Simulation summary

- ordered ZnSe0.8Te0.2 (space group R3m, #160): SevenNet-0 (machine-learned potential) B0 54 GPa
- Ba4PC (space group P2/m, #10): PBEsol B0 11 GPa
- Hg5Zn2S7 (space group I-4m2): PBEsol B0 65 GPa
- Zr2SnN (space group R-3m, #166): HSE06 B0 149 GPa
- ordered MoSi0.5Ge0.5 (space group Pmmm, #47): PET-OMAD-S (machine-learned potential) B0 198 GPa
- Ba4Hg2BiAsSb2 (space group Pm, #6): PBEsol B0 33 GPa
- Ti2Ir2BiSb (space group P-4m2, #115): PET-OMAD-S (machine-learned potential) B0 158 GPa
- YHfCu4 (space group P4/mmm, #123): PBEsol B0 117 GPa
- Ga2Al2N3P (space group Cmm2, #35): PBEsol B0 150 GPa
- CsSrP (space group P4/nmm, #129): PET-OMat-S+D3(BJ) (machine-learned potential) B0 20 GPa
- CaN6 (space group P2_1/m, #11): PET-OMat-S (machine-learned potential) (remark: doubtful: the cell is unstable against strain in DFT) B0 20 GPa [expt.: CaN6 (Fddd): bulk modulus 31 GPa]
- Bi2ZrO5 (space group Cmc2_1, #36): r2SCAN B0 31 GPa
- YZnCuSi2 (space group I-4m2, #119): HSE06 B0 103 GPa
- MnFeB2 (space group Amm2, #38): PBEsol B0 292 GPa
- ordered Ga0.25Al0.75P0.75As0.25 (space group Pm, #6): PBEsol B0 82 GPa
- TaZnGe2 (space group P4/mmm, #123): PBEsol B0 131 GPa
- LaCuSn (space group F-43m, #216): PET-OMAD-S (machine-learned potential) B0 71 GPa
- LaPdP (space group I4_1md, #109): PBEsol B0 116 GPa
- ScPdGa (space group P-6m2, #187): PET-OMat-S (machine-learned potential) B0 95 GPa
- MgGeN2 (space group R-3m, #166): r2SCAN B0 212 GPa
- GaB2NP2 (space group P3m1): PBEsol B0 167 GPa
- ordered Ba0.5Ca1.5Zn (space group P4mm, #99): HSE06 B0 20 GPa
- Ba4PtP (space group P2/m): HSE06 B0 14 GPa
- Hf2Zr2C (space group P4/mmm): SevenNet-0 (machine-learned potential) B0 135 GPa